When a surface Ru atom (bonded to 9 Ru, and to Si and I of the adsorbate; 0.1 Å above the adsorbate-free surface's top heavy atom) beside reacted SiI4 (split into Si (on Ru) and 4 × I (on Ru)) on adsorbate-free Ru(0001) (coverage 0.99 per nm²) is calculated with r2SCAN on r2SCAN+rVV10 geometries (remark: other products may be lower), the Bader charge of Ru (ground state) is -0.06 e and the Bader charge of Ru (with the core hole, counting its charge) is -0.33 e.
We ran r2SCAN on r2SCAN+rVV10 geometries on a surface Ru atom (bonded to H, 6 Al and 4 Ru; level with the adsorbate-free surface's top heavy atom) beside reacted SiH2 (split into SiH (on Ru) and H (on Ru)) on bare RuAl(110) surface (coverage 1.00 per nm²) (remark: other products may be lower) and found that its Bader charge of Ru (ground state) is -1.66 e and its Bader charge of Ru (with the core hole, counting its charge) is -1.51 e.